DFT results

[AM05] NiPt3S4 in Fmmm (remark: doubtful: it includes the strain energy of another functional's geometry): E_f = -0.32 eV per atom
[DFT-HSE06] Au2Ca2Mg in Immm: E_f = -0.65 eV per atom
[DFT-PBEsol] PdSb2U in P4/nmm (remark: not the ground state): E_f = -0.39 eV per atom
[DFT-PBEsol] copper(II) hexafluorozirconate in P2/c: E_f = -2.81 eV per atom
[DFT-HSE06] BeCu2GeS4 in Aem2: E_f = -0.61 eV per atom
[PET-OMat-S+D3(BJ) (machine-learned potential)] dicesium cerium hexachloride in Fm-3m: E_f = -2.35 eV per atom [observed: Cs2CeCl6 (phase not stated): formation enthalpy = -1974.1 kJ/mol (298 K)]
[DFT (LDA)] BaNiO8Se2 in R-3: E_f = -1.38 eV per atom
[MACE-MPA-0 (machine-learned potential)] K4NiPdSe4 in C2/m: E_f = -0.87 eV per atom
[DFT-PBEsol] NdNi4Sn in Cmmm: E_f = -0.36 eV per atom
[MACE-MPA-0 (machine-learned potential)] InNi4 in Immm (remark: doubtful: it relaxed to a cell whose proportions differ from the given one's by over 8%): E_f = 0.03 eV per atom
[DFT-r2SCAN] BaCuZn2 in Cmcm: E_f = -0.19 eV per atom
[RPA@r2SCAN] AlN4Ti4 in I4/m: E_f = -1.42 eV per atom
[PET-OMat-S (machine-learned potential)] Ta8V in I4/mmm: E_f = 0.02 eV per atom
[PET-MAD-S 1.6 (machine-learned potential)] MgN2Ti in I4_1/amd: E_f = -1.57 eV per atom
[SCAN+rVV10] AlAs2B4P3 in R3m: E_f = -0.25 eV per atom
[r2SCAN+rVV10] Cu4HfSc5 in P4/mmm: E_f = -0.21 eV per atom